compound & case & theory & remark & result \\
\hline
Ru(0001) (clean surface) & H2O adsorbed on a full inhibitor layer of 1-octanethiol (bound by OctSH → C8H17S* + ½ H2; 5.7 per nm²), 1.57 nm² cell, gas at 10 Pa & transition-state theory on optB88-vdW//r²SCAN+rVV10 & r2SCAN+rVV10 missed its lab check on layers' densities and losses & base-10 logarithm of the equilibrium fractional coverage of the intact adsorbate at 250 °C, without reactions -9.4 \\
bare Si-Co-Si-terminated CoSi2(111) surface & tetrakis(dimethylamido)hafnium adsorbed on a full inhibitor layer of butanethiol (bound by BuSH → C4H9S* + H*; 3.6 per nm²), 1.10 nm² cell & rev-vdW-DF2//r²SCAN+rVV10 & not checked against measurements & molecular adsorption energy (negative if bound) -0.73 eV \\
hydroxylated rutile SnO2(110), with 4.7 terminal OH and 4.7 bridging OH per nm² & reaction O-H* + MoF6 → O-MoF5* + HF, 1.29 nm² cell & rev-vdW-DF2//r²SCAN+rVV10 & r2SCAN+rVV10 missed its lab check on barriers; a lower path may exist; a proton moves first, over the path's highest saddle; sensitive to the slab's thickness & transition-state energy of a proton's move on adsorption (relative to the separated reactants) -0.10 eV \\
Si(100)-(2×1), with one H on each dimer atom & tetraisopropoxohafnium adsorbed, 2.36 nm² cell, gas at 10 Pa & transition-state theory on r²SCAN+rVV10 & not checked against measurements & base-10 logarithm of the equilibrium fractional coverage of the intact adsorbate at 250 °C, without reactions -9.1 \\
amorphous MoO3 with 4.1 OH per nm² (a model of molybdenum's native oxide) & reaction C6H11* + H2O → C6H12O + H* at a full inhibitor layer of 3-hexyne (bound by hexyne + H* → C6H11*; 2.7 per nm²), 1.46 nm² cell & optB88-vdW//r²SCAN+rVV10 & r2SCAN+rVV10 missed its lab check on layers' densities and losses; one patch of a glass that a learned potential made & overall reaction energy, separated reactants to separated products 0.80 eV \\
bare Mo(110) & reaction C2H5* → C2H4 + H* at a full inhibitor layer of iodoethane (bound by EtI → C2H5* + I*; 2.6 per nm²), 1.54 nm² cell & transition-state theory on r²SCAN+rVV10 & this method missed its lab check on layers' densities and losses & log10 of the rate coefficient for desorption of the gaseous product in s⁻¹ at 250 °C 5.9 \\
amorphous HfO2 with 6.7×10¹⁴ OH/cm² & reaction O-H* + Y(MeCp)3 → O-Y(MeCp)2* + MeCpH (Y(MeCp)3 = tris(methylcyclopentadienyl)yttrium) at a full inhibitor layer of (dimethylamino)trimethylsilane (bound by SiMe3(NMe2) + H* → SiC3H9* + C2H7N; 2.5 per nm²), 1.19 nm² cell, gas at 10 Pa & transition-state theory on ωB97M-V//r²SCAN+rVV10 & not checked against measurements; a surface atom is drawn up, over an unknown barrier; an unconfirmed saddle; one patch of a glass that a learned potential made; with estimated vibrations & lg(r_net / s⁻¹) per site, competing pathways excluded, T = 150 °C -21.8; lg(r_net / s⁻¹) per site, competing pathways excluded, T = 250 °C -18.3; lg(r_net / s⁻¹) per site, competing pathways excluded, T = 350 °C -15.8 \\
H-passivated 4H-SiC(0001) with one H atom per top-layer Si & reaction Mo(PhEt)2 → Mo(PhEt)* + PhEt (Mo(PhEt)2 = bis(ethylbenzene)molybdenum), 0.98 nm² cell & rev-vdW-DF2//r²SCAN+rVV10 & r2SCAN+rVV10 missed its lab check on barriers; a lower path may exist; a structure isn't fully relaxed; on the hexagonally stacked one of this polytype's two terraces & transition-state energy referenced to the reactants at infinite separation 1.49 eV \\
bare Co(0001) & reaction Ru(tmm)(CO)3 → C7H5O3Ru* + H* (by C-H scission; Ru(tmm)(CO)3 = tricarbonyl(trimethylenemethane)ruthenium) at a full inhibitor layer of acetylacetone (enol) (bound by Hacac → C5H7O2* + ½ H2; 2.7 per nm²), 1.47 nm² cell, gas at 10 Pa & transition-state theory on rev-vdW-DF2//r²SCAN+rVV10 & not checked against measurements; an unconfirmed saddle; the inhibitors move aside, over an unknown barrier; the top may be a constrained point on the way into the layer; with estimated vibrations & log10(k/s⁻¹) from the adsorbed state at 250 °C -4.9; base-10 logarithm of the reverse rate coefficient in s⁻¹ at 250 °C 7.9 \\
amorphous Al2O3 with 7.2×10¹⁴ OH/cm² & reaction O-H* + MoO2Cl2 → O-MoO2Cl* + HCl at a full inhibitor layer of butylsilane (bound by SiH3(nBu) + H* → SiC4H11* + H2; 2.7 per nm²), less one molecule per cell,, 1.11 nm² cell, gas at 10 Pa & transition-state theory on rev-vdW-DF2//r²SCAN+rVV10 & not checked against measurements; a higher saddle may lie on the way; an unconfirmed saddle; one patch of a glass that a learned potential made; the separated products may be too high; the slab has a lower form; with estimated vibrations & lg(r_net / s⁻¹) per site, competing pathways excluded, T = 250 °C 0.9; lg(r_net / s⁻¹) per site, competing pathways excluded, T = 400 °C 0.4; lg(r_net / s⁻¹) per site, competing pathways excluded, T = 550 °C 0.2 \\
bare cubic TaN(100), distorted & reaction MoO2Cl2 → MoO2Cl* + Cl* at a full inhibitor layer of bis(dimethylamino)dimethylsilane (bound by SiMe2(NMe2)2 → SiC4H12N* + C2H6N*; 1.3 per nm²), less one molecule per cell,, 1.54 nm² cell, gas at 10 Pa & transition-state theory on rev-vdW-DF2//r²SCAN+rVV10 & not checked against measurements; its electronic state is in doubt; other bonds change too; the ideal slab's distortion is peculiar to this cell; with estimated vibrations & base-10 logarithm of the reverse rate coefficient in s⁻¹ at 400 °C 5.0 \\
W(110) (clean surface) & reaction [C4H9S]* + WF6 → F* + [C4H9S]WF5* at a full inhibitor layer of butanethiol (bound by BuSH → C4H9S* + ½ H2; 6.1 per nm²), 1.48 nm² cell & r²SCAN+rVV10 & an inhibitor lifts off the surface, over an unknown barrier; includes a rearrangement of the surface & reacting W-S distance at the transition state 2.39 Å; min of the two reacting W-F distances at the TS 2.15 Å; longer reacting W-F distance at the transition state 2.37 Å \\
bare Pt(111) & reaction Ru(EtCp)(NC4H4) → Ru(NC4H4)* + EtCp* (Ru(EtCp)(NC4H4) = (ethylcyclopentadienyl)(pyrrolyl)ruthenium), 1.07 nm² cell & optB88-vdW//r²SCAN+rVV10 & not checked against measurements; its electronic state is in doubt & reaction energy to the adsorbed products, relative to the separated reactants -2.29 eV \\
Cu(111) (clean surface) & reaction [C6H6N]* + HfCp2Me2 → Me* + [C6H6N]Hf(C5H5)2Me (HfCp2Me2 = bis(cyclopentadienyl)dimethylhafnium) at a full inhibitor layer of aniline (bound by aniline → C6H6N* + ½ H2; 5.4 per nm²), 1.48 nm² cell, gas at 10 Pa & transition-state theory on optB88-vdW//r²SCAN+rVV10 & not checked against measurements; a higher saddle may lie on the way; a surface atom is drawn up, over an unknown barrier; an inhibitor lifts off the surface, over an unknown barrier; from a constrained structure, not a true saddle; includes a rearrangement of the surface; the top may be a constrained point on the way into the layer; with estimated vibrations & activation energy of the reaction from the adsorbed state, from the local Arrhenius slope at 250 °C 1.49 eV; log10(k/s⁻¹) from the adsorbed state at 250 °C -2.4; base-10 logarithm of the reverse rate coefficient in s⁻¹ at 250 °C 1.0; log10 of the reactive uptake coefficient at 250 °C -15.0 \\
wurtzite CoO(0001) bearing 5.7 bridging OH per square nanometre as a stand-in for cobalt's native oxide, against amorphous SiO2 bearing 4.1 OH per square nanometre & initial uptake of dicarbonyl(cyclopentadienyl)(ethyl)ruthenium with no inhibitor, precursor at 10 Pa & transition-state theory on HSE06-D3(BJ)//r²SCAN+rVV10 (no better than guessing on published processes) & r2SCAN+rVV10 missed its lab check on sticking probabilities; first steps on ideal surfaces, not a film's selectivity; one patch of a glass that a learned potential made; the limits are for a further step that takes 1 s or no time; the slab has a lower form; this approach missed its lab check on selectivity; uptake on SiO2 is rough & lower limit of log10 of the uptake rate on oxidized Co over that on SiO2 at 150 °C -6.5; lower limit of log10 of the uptake rate on oxidized Co over that on SiO2 at 250 °C -7.9; lower limit of log10 of the uptake rate on oxidized Co over that on SiO2 at 350 °C -8.0; upper limit of the base-10 logarithm of the uptake rate on oxidised cobalt relative to SiO2 at 150 °C -5.4; upper limit of the base-10 logarithm of the uptake rate on oxidised cobalt relative to SiO2 at 250 °C -4.5; upper limit of the base-10 logarithm of the uptake rate on oxidised cobalt relative to SiO2 at 350 °C -3.9 \\
wurtzite CoO(0001) with 5.7 bridging OH per nm² (a model of native cobalt oxide) & reaction HfCl4 → HfCl3* + Cl* at a full inhibitor layer of butylphosphonic acid (bound by BuPO3H2 → PC4H10O3* + H*; 2.8 per nm²), 1.40 nm² cell, gas at 10 Pa & transition-state theory on HSE06-D3(BJ)//r²SCAN+rVV10 & not checked against measurements; a higher saddle may lie on the way; from a constrained structure, not a true saddle; with estimated vibrations & log10(k/s⁻¹) from the adsorbed state at 250 °C 7.4 \\
hydroxylated m-ZrO2(-111), bridging OH coverage 4.5 nm⁻² & reaction Si(nPr)(OMe)3 → Si(nPr)(OMe)2* + OMe* (with one of the surface's OH pulled off it and onto the Si; Si(nPr)(OMe)3 = trimethoxy(propyl)silane), 1.33 nm² cell, gas at 10 Pa & transition-state theory on r²SCAN+rVV10 & this method missed its lab check on sticking probabilities; a higher saddle may lie on the way; includes a rearrangement of the surface; the product can fall back, so it assumes a further step that takes 1 s; with estimated vibrations & lg(r_net / s⁻¹) per site, competing pathways excluded, T = 150 °C -4.6; lg(r_net / s⁻¹) per site, competing pathways excluded, T = 250 °C -3.7; lg(r_net / s⁻¹) per site, competing pathways excluded, T = 350 °C -5.1; lg(r_net / s⁻¹) per site, competing pathways excluded, T = 450 °C -7.1 \\
a-Si3N4 with 4.3 NH2/nm² and 4.3 NH/nm² & reaction [C8H17O3P]H* + HfCl4 → [C8H17O3P]HfCl3* + HCl at a full inhibitor layer of octylphosphonic acid (bound by OctPO3H2 + NH2* → PC8H18O3* + NH3; 4.3 per nm²), 1.16 nm² cell, gas at 10 Pa & transition-state theory on r²SCAN+rVV10 & not checked against measurements; a chelated product may be lower; from a constrained structure, not a true saddle; its edge-sharing tetrahedra may be unusually reactive; one patch of a glass that a learned potential made; the slab has a lower form; the top may be a constrained point on the way into the layer; with estimated vibrations & lg(r_net / s⁻¹) per site, competing pathways excluded, T = 150 °C -15.0; lg(r_net / s⁻¹) per site, competing pathways excluded, T = 250 °C -12.5; lg(r_net / s⁻¹) per site, competing pathways excluded, T = 350 °C -10.7 \\
bare NiAl(110) slab & reaction Hf(NEtMe)4 → Hf(NEtMe)3* + NEtMe* (Hf(NEtMe)4 = tetrakis(ethylmethylamido)hafnium), 0.92 nm² cell & rev-vdW-DF2//r²SCAN+rVV10 & r2SCAN+rVV10 missed its lab check on barriers; crowded by its periodic images & barrier height measured from the adsorbed state 0.58 eV; transition-state energy referenced to the reactants at infinite separation -1.39 eV \\
bare TiN(100) slab & reaction MoO2(acac)2 → C10H13MoO6* + H* (by C-H scission, with the H going to the surface's N; MoO2(acac)2 = bis(acetylacetonato)dioxomolybdenum), 1.78 nm² cell, gas at 10 Pa & transition-state theory on r²SCAN+rVV10 & this method missed its lab check on sticking probabilities; crowded by its periodic images; the adsorbed molecule has a nearly broken bond; the product can fall back, so it assumes a further step that takes 1 s; with estimated vibrations & lg(r_net / s⁻¹) per site, competing pathways excluded, T = 150 °C -7.9; lg(r_net / s⁻¹) per site, competing pathways excluded, T = 250 °C -6.3; lg(r_net / s⁻¹) per site, competing pathways excluded, T = 350 °C -5.2; lg(r_net / s⁻¹) per site, competing pathways excluded, T = 450 °C -4.4 \\
amorphous SiO2 with 4.1×10¹⁴ OH/cm² & (ethylcyclopentadienyl)(pyrrolyl)ruthenium adsorbed on a full inhibitor layer of (dimethylamino)trimethylsilane (bound by SiMe3(NMe2) + H* → SiC3H9* + C2H7N; 2.8 per nm²), less one molecule per cell,, 1.45 nm² cell & r²SCAN+rVV10 & one patch of a glass that a learned potential made; the slab has a lower form & closest approach of the molecule's C to any inhibitor H atom 2.56 Å; height of the precursor's Ru relative to the undisturbed layer's topmost non-H atom 0.8 Å; Bader charge of the adsorbate 0.01 e \\
hydroxylated wurtzite ZnO(0001), with 5.6 bridging OH per nm² & reaction MoF6 → MoF5* + F*, 1.08 nm² cell, gas at 10 Pa & transition-state theory on rev-vdW-DF2//r²SCAN+rVV10 & this method missed its lab check on sticking probabilities; includes a rearrangement of the surface; other bonds change too; the polar slab has an unscreened field & activation energy of the reaction from the adsorbed state, from the local Arrhenius slope at 250 °C 0.19 eV; log10(k/s⁻¹) from the adsorbed state at 250 °C 11.2; log10(forward TOF / s⁻¹) at 250 °C, without the back reaction 4.2 \\
model Ru native oxide: disordered RuO2 overlayer on Ru(0001), 3.8 OH per nm² & reaction Ru(tmm)(CO)3 → Ru(tmm)(CO)2* + CO (Ru(tmm)(CO)3 = tricarbonyl(trimethylenemethane)ruthenium) at a full inhibitor layer of butylphosphonic acid (bound by BuPO3H2 + OH* → PC4H10O3* + H2O; 3.8 per nm²), less one molecule per cell,, 1.57 nm² cell, gas at 10 Pa & transition-state theory on rev-vdW-DF2//r²SCAN+rVV10 & not checked against measurements; from a constrained structure, not a true saddle; its electronic state is in doubt; one patch of a glass that a learned potential made; the final products' energy is unknown; the reference layer relaxed to a lower form; with estimated vibrations & lg(r_net / s⁻¹) per site, competing pathways excluded, T = 150 °C -42.6; lg(r_net / s⁻¹) per site, competing pathways excluded, T = 250 °C -34.6; lg(r_net / s⁻¹) per site, competing pathways excluded, T = 350 °C -29.2 \\
hydroxylated (0001) surface of hexagonal La2O3 with 10.0 OH groups per nm² & reaction Ru(tmm)(CO)3 → RuC7H6O3* (in which the surface's O-H bond parts; Ru(tmm)(CO)3 = tricarbonyl(trimethylenemethane)ruthenium) at a full inhibitor layer of butanethiol (bound by BuSH + OH* → C4H9S* + H2O; 5.8 per nm²), less one molecule per cell,, 1.20 nm² cell, gas at 10 Pa & transition-state theory on r²SCAN+rVV10 & not checked against measurements; a higher saddle may lie on the way; an unconfirmed saddle; other bonds change too; the product can fall back, so it assumes a further step that takes 1 s; the slab has a lower form; the surface has many forms, and lower ones may exist; with estimated vibrations & lg(r_net / s⁻¹) per site, competing pathways excluded, T = 150 °C -32.8; lg(r_net / s⁻¹) per site, competing pathways excluded, T = 250 °C -29.4; lg(r_net / s⁻¹) per site, competing pathways excluded, T = 350 °C -27.1 \\